Calculated properties

## beta-N4Si3 (space group P63/m), Mn substitutional on Si, defect charge +1, total spin 1, approximate point group Cs
DD-PBE0 on HSE06 geometries results
net unpaired spin on all manganese atoms combined: 2.02 electrons
net unpaired spin on all nitrogen atoms combined: -0.08 electrons
net unpaired spin on all silicon atoms combined: 0.06 electrons

## OZn, Mn substitutional on Zn, Q = +2, S = 3/2, point group ~Cs
PBEsol on HSE06 geometries results
net unpaired spin on all manganese atoms combined: 2.62 electrons
net unpaired spin on all oxygen atoms combined: 0.30 electrons
net unpaired spin on all zinc atoms combined: 0.07 electrons